DD-r2SCANH run on Na2ZrF6 (disodium hexafluorozirconate) (No. 162) finished: calculated bandgap = 13.3 eV
DFT (LDA) run on Li2SnGeS4 (Cm), -1% biaxial strain in the (100) plane finished: conduction-band effective mass = 0.44 mₑ